Calculated properties

PET-MAD-S 1.6 (machine-learned potential) gives Ra2Rb2S2O [Cm, No. 8] an aggregate shear-wave velocity VS of 1.661 km s⁻¹ and a θD from the mean sound velocity of 163.1 K.